Calculated properties

Calculations on Rh3Ga2Al in No. 123 (on the lattice of Co3Ga2Al) with PBEsol+SOC yield a density of electronic states g(E) within roughly 0.2 eV on either side of the Fermi level of 0.272 states/eV per atom.
Calculations on WMo5Pt2 in No. 115 with DFT (r2SCAN) yield a calculated band gap of 0.00 eV.
With DFT (r2SCAN), we obtain for AuSn in No. 11 (remark: doubtful) an energy relative to the P63/mmc phase of 30.34 meV per atom.
With PET-OMAD-S (machine-learned potential), we obtain for La2PdIrGa4 in No. 38 (remark: doubtful: it relaxed to a cell whose proportions differ from the given one's by over 8%) a lowest optical phonon frequency at Γ (imaginary shown as negative) of -140.7 1/cm.
With MS-B86bl, we obtain for InAlBAs3 in No. 8 a calculated min. direct gap of 0.768 eV.
Calculations on V5In in No. 65 with hybrid DFT (HSE06) yield a density of electronic states g(E) within roughly 0.2 eV on either side of the Fermi level of 0.521 states/eV per atom.
With DFT (r2SCAN), we obtain for AgTl4AlSe8 in P-42m a lowest optical phonon frequency at Γ (imaginary shown as negative) of 24.75 1/cm.
With r2SCAN+SOC, we obtain for Sr4NiPtCu2P4 in No. 44 (+1% biaxial strain in the (001) plane) (remark: doubtful) a density of electronic states g(E) within roughly 0.4 eV on either side of the Fermi level of 0.305 states/eV per atom.
With DFT (r2SCAN), we obtain for Mg2PtAg in P4/mmm a ρ_0λ within the basal plane of 9.620 10⁻¹⁶ Ω m² and a c-axis resistivity scaling figure of merit (ρ_0λ) of 9.747 10⁻¹⁶ Ω m².
With DFT (r2SCAN), we obtain for MgZnS2 in P3m1 a directionally averaged lattice thermal conductivity κ_L at 300 K of 16.91 W/m·K, a lattice thermal conductivity perpendicular to the c axis at 300 K of 18.27 W/m·K, a lattice thermal conductivity κ_L along c at 300 K of 14.20 W/m·K and a lattice thermal conductivity (κ_xx + κ_yy + κ_zz)/3 at 300 K with one isotope per element of 17.67 W/m·K.
With MACE-MPA-0 (machine-learned potential), we obtain for Sr4ZnO5 in No. 79 a formation energy per atom of -2.50 eV per atom.
Calculations on In4GaSb5 in R3m with DFT-PBEsol yield a lowest optical phonon frequency at Γ (imaginary shown as negative) of 25.19 1/cm, a directionally averaged lattice thermal conductivity κ_L at 300 K of 9.292 W/m·K, a lattice thermal conductivity perpendicular to the c axis at 300 K of 9.654 W/m·K and a lattice thermal conductivity (κ_xx + κ_yy + κ_zz)/3 at 300 K with one isotope per element of 9.347 W/m·K.
Calculations on YGaAl2N4 in No. 111 (on the lattice of InGaAl2N4) with DFT (r2SCAN) yield a m_e* of 0.26 m0.
Calculations on Li4OCl2 in No. 139 with DFT (r2SCAN) yield a formation energy per atom of -2.02 eV per atom.
With MACE-MPA-0 (machine-learned potential), we obtain for Pd3Se2 in No. 155 (at 2.5 GPa) (remark: without LO-TO splitting) a top zone-centre optical mode of 152 1/cm.
With DFT-PBEsol, we obtain for Pd2Ni4ZnCd5 in No. 139 (at 4.5 GPa) a density of electronic states g(E) within roughly 0.4 eV on either side of the Fermi level of 0.398 states/eV per atom.